Crystal  Space group  System  Theory  Remark  Result
MoP2  C2/m  -2.4% uniaxial strain along [001]  r2SCAN meta-GGA  -  longest distance from Mo to its first shell of neighbours 3.192 Å; mean transverse strain 0.750 %
Ta5Mo  Cmmm  at p = 4 GPa  r2SCAN meta-GGA  -  longest distance from Mo to its first shell of neighbours 2.821 Å; change in volume -1.825 %
W5Mo7  P2/m  +1% (001) biaxial strain  r2SCAN meta-GGA  -  longest distance from Mo to its first shell of neighbours 2.768 Å; strain normal to the (001) plane -0.834 %
V2MoO8  Cmm2  -0.75% uniaxial strain parallel to [100]  r2SCAN meta-GGA  -  longest distance from Mo to its first shell of neighbours 1.903 Å; mean transverse strain 0.313 %
MoN  Pnma  -0.8% uniaxial strain parallel to [001]  r2SCAN meta-GGA  -  longest distance from Mo to its first shell of neighbours 2.219 Å; mean transverse strain 0.184 %
Ta5NbMo6  Immm  -1.5% (100) biaxial strain  r2SCAN meta-GGA  -  longest distance from Mo to its first shell of neighbours 2.811 Å; strain normal to the (100) plane 1.713 %
Mo2Co5Rh  Amm2  +2% (010) biaxial strain  DFT (PBEsol)  -  longest distance from Mo to its first shell of neighbours 2.677 Å; strain normal to the (010) plane -1.354 %
MoWCo4Ni2  Cmmm  +1.2% (010) biaxial strain  r2SCAN meta-GGA  -  longest distance from Mo to its first shell of neighbours 2.582 Å; strain normal to the (010) plane -1.382 %
β-MgMoO4  C2/m  +3% uniaxial strain parallel to [100]  HSE06 hybrid DFT  -  longest distance from Mo to its first shell of neighbours 1.844 Å; mean transverse strain -0.890 %
Fe9Mo3Co2  Amm2  at p = 15 GPa  r2SCAN meta-GGA  doubtful  longest distance from Mo to its first shell of neighbours 2.865 Å; change in volume -6.196 %
MoPtGa  Cmmm  -1% uniaxial strain along [100]  r2SCAN meta-GGA  -  longest distance from Mo to its first shell of neighbours 2.942 Å; mean transverse strain 0.475 %
Re2MoTe6  C2/m  at p = 8 GPa  r²SCAN+rVV10  -  longest distance from Mo to its first shell of neighbours 3.327 Å; change in volume -12.48 %
MoAs2  C2/m  -1% (010) biaxial strain  r2SCAN meta-GGA  -  longest distance from Mo to its first shell of neighbours 3.351 Å; strain normal to the (010) plane 0.727 %
β′-MoO3  P21/c  at 1.5 GPa  r2SCAN meta-GGA  -  longest distance from Mo to its first shell of neighbours 2.195 Å; change in volume -4.529 %
MoPt2  Immm  -1% biaxial strain in the (010) plane  r2SCAN meta-GGA  -  longest distance from Mo to its first shell of neighbours 2.770 Å; strain normal to the (010) plane 1.004 %
NbW2Mo4  C2/m  at p = 8 GPa  r2SCAN meta-GGA  -  longest distance from Mo to its first shell of neighbours 2.767 Å; change in volume -2.751 %